First-principles data

Task: estimate the time-dependent r²SCAN result for Mg(SCN)2 [C2/m].
Answer: main peak position of the TDDFT energy-loss function 19.1 eV

Task: estimate the time-dependent r²SCAN result for Nb2Fe3Ir [P6_3/mmc].
Answer: main peak position of the TDDFT energy-loss function 23.6 eV